chalcopyrite CuInSe2 (I-42d), at 3 GPa / DFT (PBEsol) / change in volume -4.202 %